First-principles data

Task: estimate the r2SCAN meta-GGA result for rhombohedral HfTaCN (R-3m).
Answer: hyperbolic window width ΔE 0.00 eV, CIELAB chroma 37, lightness index L* 89, a* value -5, b* value 37 and minimum ħω_p over polarizations 6.16 eV